Computed values

[EAM (force field)] Au2Ag7 (space group P-31m): elastic modulus C44 = 27.41 GPa, Poisson's ratio from the Hill-averaged bulk and shear moduli = 0.367
[SevenNet-0 (machine-learned potential)] LiLuRhSb (space group Imm2): elastic modulus C44 = 47.07 GPa, Poisson's ratio from the Hill-averaged bulk and shear moduli = 0.414, longitudinal sound speed in the polycrystalline material = 3.871 km s⁻¹, polycrystalline transverse sound velocity = 1.485 km s⁻¹, elastic-constant Debye temperature TD = 191.9 K
[HSE06+D3] H3SBr (space group R3m): elastic modulus C44 = 10.78 GPa, Poisson's ratio from the Hill-averaged bulk and shear moduli = 0.258
[PET-OMat-S (machine-learned potential)] AgZnVO4 (space group I-4): elastic modulus C44 = 20.01 GPa, Poisson's ratio from the Hill-averaged bulk and shear moduli = 0.371, longitudinal sound speed in the polycrystalline material = 4.238 km s⁻¹, polycrystalline transverse sound velocity = 1.921 km s⁻¹, elastic-constant Debye temperature TD = 255.8 K
[SevenNet-l3i5 (machine-learned potential)] Hf3Cr2N5 (space group I4/mmm): elastic modulus C44 = 55.71 GPa, Poisson's ratio from the Hill-averaged bulk and shear moduli = 0.359, longitudinal sound speed in the polycrystalline material = 5.743 km s⁻¹, polycrystalline transverse sound velocity = 2.692 km s⁻¹, elastic-constant Debye temperature TD = 406.2 K
[PET-MAD-S 1.6 (machine-learned potential)] HfV3In2C2 (space group P3m1): elastic modulus C44 = 90.59 GPa, Poisson's ratio from the Hill-averaged bulk and shear moduli = 0.228, longitudinal sound speed in the polycrystalline material = 5.407 km s⁻¹, polycrystalline transverse sound velocity = 3.212 km s⁻¹, elastic-constant Debye temperature TD = 435.4 K
[PET-MAD-S 1.6 (machine-learned potential)] Sn4PSe3 (space group I4/mmm): elastic modulus C44 = 18.94 GPa, Poisson's ratio from the Hill-averaged bulk and shear moduli = 0.288, longitudinal sound speed in the polycrystalline material = 3.978 km s⁻¹, polycrystalline transverse sound velocity = 2.171 km s⁻¹, elastic-constant Debye temperature TD = 244.1 K
[SevenNet-0 (machine-learned potential)] ordered AlP0.2Sb0.8 (space group I-4): elastic modulus C44 = 24.22 GPa, Poisson's ratio from the Hill-averaged bulk and shear moduli = 0.346, empirically estimated Vickers hardness = 2.901 GPa, longitudinal sound speed in the polycrystalline material = 4.581 km s⁻¹, polycrystalline transverse sound velocity = 2.223 km s⁻¹, elastic-constant Debye temperature TD = 245.2 K
[SevenNet-l3i5 (machine-learned potential)] Hf6NO (space group R-3): elastic modulus C44 = 45.00 GPa, Poisson's ratio from the Hill-averaged bulk and shear moduli = 0.353, longitudinal sound speed in the polycrystalline material = 3.987 km s⁻¹, polycrystalline transverse sound velocity = 1.899 km s⁻¹, elastic-constant Debye temperature TD = 245.6 K
[MACE-MPA-0 (machine-learned potential)] Ca6PdSb2 (space group P-62m): elastic modulus C44 = 27.38 GPa, Poisson's ratio from the Hill-averaged bulk and shear moduli = 0.236
[r²SCAN] Sr2CuSi2O7 (space group P-42_1m): elastic modulus C44 = 36.39 GPa, largest atomic spin magnetic moment = 0.708 Bohr magnetons, Poisson's ratio from the Hill-averaged bulk and shear moduli = 0.303, longitudinal sound speed in the polycrystalline material = 6.188 km s⁻¹, polycrystalline transverse sound velocity = 3.288 km s⁻¹, elastic-constant Debye temperature TD = 455.1 K
[GGA-PBEsol] RuTlF6 (space group R-3m): elastic modulus C44 = 4.56 GPa, largest atomic spin magnetic moment = 1.712 Bohr magnetons, Poisson's ratio from the Hill-averaged bulk and shear moduli = 0.332, longitudinal sound speed in the polycrystalline material = 2.198 km s⁻¹, polycrystalline transverse sound velocity = 1.102 km s⁻¹, elastic-constant Debye temperature TD = 145.2 K
[vdW-DF2] MgSnGe2O6 (space group R3): elastic modulus C44 = 15.78 GPa, Poisson's ratio from the Hill-averaged bulk and shear moduli = 0.222
[PET-OMAD-S (machine-learned potential)] TiNbPdZn (space group P4mm): elastic modulus C44 = 54.97 GPa, Poisson's ratio from the Hill-averaged bulk and shear moduli = 0.364, longitudinal sound speed in the polycrystalline material = 5.011 km s⁻¹, polycrystalline transverse sound velocity = 2.316 km s⁻¹, elastic-constant Debye temperature TD = 312.1 K
[PET-MAD-S 1.6 (machine-learned potential)] Hf4P5 (space group I4/m): elastic modulus C44 = 55.01 GPa, maximum zone-centre phonon frequency ω_max of the modelled cell = 382.5 1/cm, Poisson's ratio from the Hill-averaged bulk and shear moduli = 0.198, longitudinal sound speed in the polycrystalline material = 5.060 km s⁻¹, polycrystalline transverse sound velocity = 3.104 km s⁻¹, elastic-constant Debye temperature TD = 381.0 K
[WC] Cs2NaScH6 (space group Fm-3m): elastic modulus C44 = 19.44 GPa, Poisson's ratio from the Hill-averaged bulk and shear moduli = 0.204, longitudinal sound speed in the polycrystalline material = 3.549 km s⁻¹, polycrystalline transverse sound velocity = 2.164 km s⁻¹, elastic-constant Debye temperature TD = 273.9 K